Calculated properties

compound & space group & case & functional & remark & result \\
\hline
SnO$_{2}$ & P4$_{2}$/mnm & rutile-type, (110)[001] shear, all other stress components relaxed & r²SCAN & - & ε$_{⊥}$ (normal to the slip plane) at shear strain γ = 21% 2.0 %; ε$_{⊥}$ (normal to the slip plane) at shear strain γ = 24.5% 2.8 %; ε$_{⊥}$ (normal to the slip plane) at shear strain γ = 28% 3.8 %; ε$_{⊥}$ (normal to the slip plane) at shear strain γ = 31.5% 5.0 % \\
amorphous Ru$_{37}$Ta$_{37}$N$_{26}$ with one added Re atom & - & geometry-optimized from the largest cavities, site average & r²SCAN & not checked against measurements; a learned potential made the glass & E$_{sol}$ (ref. bulk Re) 1.65 eV \\
amorphous InZnO_x (In/Zn = 1/5) & - & Zn atom (bonded to 5 O; to 4 O without the defect; 3.70 Å from the defect) at an O vacancy with one H 2.6 Å away (charge +1; as H on metal; the missing O was bonded to 1 In and 3 Zn; the metals nearest to the vacant site are Zn at 2.4 Å, Zn at 2.6 Å, Zn at 2.7 Å, In at 2.9 Å and Zn at 3.1 Å) & LAK on r²SCAN geometries & such values missed their lab check; a learned potential made the glass; includes a lasting rearrangement of the glass & electric quadrupole interaction constant C_Q(⁶⁷Zn) -24.0 MHz \\
thermal ALD of Rh on Rh(111) from [RhCl(PF3)2]2, then HI, then H2 & - & doses: 10 Pa for 2 s then 100 Pa for 10 s then 100 Pa for 10 s, with 5 s purges & a mean-field microkinetic model on rev-vdW-DF2 (worse than guessing on published processes) & this model missed its lab check; by-products leave only because the model's crowding weakens their binding; unlimited, CVD-like growth from an endless supply of gas, with solid Rh2P favoured & net Rh gain per ALD cycle at a substrate temperature of 400 °C 2.1 atoms/nm² \\
vitreous InGaZnO$_{4}$ & - & reaction In-O + HCl → In-Cl + H-O of one molecule with one In-O bond, at one 2.15 Å bond picked as typical, with the attacked In bonded to 5 O, and the leaving O to 1 Ga, 1 Zn and 2 In at angles of 105°, 106° and 120° to the bond, before the molecule comes & r²SCAN+rVV10 & a learned potential made the glass & Bader charge on the attacked In atom 1.89 e; Bader charge on the leaving O atom -1.27 e \\
reaction Si2H6* → 2 SiH3* on Ni-terminated δ-Ni2Si(100) (axes b < a < c) precovered with 13.4 Si per nm² & - & periodic surface cell of 1.05 square nanometres & harmonic transition-state theory on RPBE//rev-vdW-DF2 & the surface itself rearranges & 300 °C reverse rate constant per site at unit coverages, log10(k/s⁻¹) -10.7 \\
wurtzite GaN & - & Ga-site Li complexed with Ga-site Mg, net magnetization 2 μB (q = +1), 1 μB (q = 0) & r²SCAN & the same atoms are lower as another defect; the spin is unsure; such energies were too low in their lab check & classical (Franck-Condon) emission energy for radiative electron capture at charge +1 1.44 eV; optical ionization energy (vertical) for hole detrapping from charge +1 0.93 eV \\
gas-phase reaction ZrEt(OMe)3 → Zr(OMe)3 + Et & - & - & a collision-limit estimate on r²SCAN-D4//PBE0-D3(BJ) & not checked against measurements & upper bound on log10(k∞/s⁻¹) at 400 °C 0.3 \\
monoclinic ZrO$_{2}$ & P2$_{1}$/c & Zr-site vanadium, net magnetization 1 μB (q = +2), 0 μB (q = +1) & DD-r²SCAN & the same atoms are lower as another defect; such values missed their lab check & effective phonon energy ħΩ in charge state +2, along the +2/+1 configuration coordinate 34 meV; reorganisation energy λ for q = +1, starting at the q = +2 equilibrium geometry 1.32 eV; Huang–Rhys S of the final charge state +1 after a vertical transition at the geometry of charge state +2 31; effective phonon energy ħΩ in charge state +1, along the +2/+1 configuration coordinate 38 meV; luminescence band width at 0 K for capture of an electron by the defect with charge +2 0.59 eV \\
PtAl$_{2}$ & Fm$\bar{3}$m & V_Pt–N complex, nearest neighbors of N: 4 Al & r²SCAN & not checked against measurements; the lowest interstitial has a host atom off its site, which may take a high barrier to reach; in the undisturbed crystal it would dissolve less, bind to vacancies much more strongly and perhaps move faster & interstitial N–vacancy binding energy without zero-point correction (positive = attractive) 1.84 eV; E$_{bind}$(N_i–vacancy) incl. ZPE (attraction positive) 1.84 eV \\
Mg diffusion along the coincidence interface of Cu(111) with N-terminated WC-type TaN(0001) & - & matched at 4:3 surface cells, rotated by 30°, TaN strained by -0.6% and -0.6% & r²SCAN & this method missed its lab check; an idealized interface & energy penalty for substitutional occupancy by Mg relative to its most stable state there 0.00 eV; relative stability of the Mg_Cu–V_Cu pair (energy above the most stable Mg state there) 0.14 eV \\
ordered Hf$_{0.5}$Zr$_{0.5}$O$_{2}$ & Pc & Hf-site Sc complexed with Hf-site Sr, ordered alloy, ground-state structure in each charge state & HSE06 & not checked against measurements & Ω$_{rel}$ for q = -1 with E$_{F}$ at the valence-band maximum 14.0 Å^3; V$_{rel}$ (q = -1, E$_{F}$ = CBM) 12.3 Å^3; ∂E^f/∂ε$_{biax}$, (001) plane, tensile ε > 0, q = -1, E$_{F}$ = VBM -179 meV/%; strain coefficient of the formation energy for uniaxial stress along [100], tension positive, charge state q = -1, E$_{F}$ = VBM -64 meV/% \\